Computed values

When electrons in LaCoAl4 in Pmma is calculated with r²SCAN + spin-orbit coupling (remark: The undoped crystal's own electrons and holes change the coefficient by 10 μV/K or more up to 10²¹ per cm³ at 300 K, up to 10²¹ at 600 K and up to 10²¹ at 900 K, and the second set's often at heavier doping and lower temperature too. Those values hang on the overlap, and on giving electrons and holes the same relaxation time. HSE06 gives these bands no gap), the Seebeck coefficient at 900 K and a carrier concentration of 1e+18 cm⁻³ is -8 uV/K, the Seebeck coefficient at 900 K and a carrier concentration of 1e+19 cm⁻³ is -9 uV/K, the Seebeck coefficient at 900 K and a carrier concentration of 1e+20 cm⁻³ is -12 uV/K and the Seebeck coefficient at 900 K and a carrier concentration of 1e+21 cm⁻³ is -35 uV/K. We ran r²SCAN + spin-orbit coupling on conduction-band electrons in BaHI in P4/nmm and found that its Seebeck coefficient at 900 K and a carrier concentration of 1e+18 cm⁻³ is -552 uV/K, its Seebeck coefficient at 900 K and a carrier concentration of 1e+19 cm⁻³ is -355 uV/K and its Seebeck coefficient at 900 K and a carrier concentration of 1e+20 cm⁻³ is -172 uV/K. When conduction-band electrons in BaO13S4 in C2/c is calculated with r²SCAN + spin-orbit coupling, the Seebeck coefficient at 900 K and a carrier concentration of 1e+18 cm⁻³ is -617 uV/K, the Seebeck coefficient at 900 K and a carrier concentration of 1e+19 cm⁻³ is -419 uV/K, the Seebeck coefficient at 900 K and a carrier concentration of 1e+20 cm⁻³ is -227 uV/K and the Seebeck coefficient at 900 K and a carrier concentration of 1e+21 cm⁻³ is -66 uV/K. We ran HSE06 + spin-orbit coupling on conduction-band electrons in K3O7ScSi2 in P6_3/mmc and found that its Seebeck coefficient at 900 K and a carrier concentration of 1e+18 cm⁻³ is -572 uV/K, its Seebeck coefficient at 900 K and a carrier concentration of 1e+19 cm⁻³ is -375 uV/K, its Seebeck coefficient at 900 K and a carrier concentration of 1e+20 cm⁻³ is -186 uV/K and its Seebeck coefficient at 900 K and a carrier concentration of 1e+21 cm⁻³ is -53 uV/K.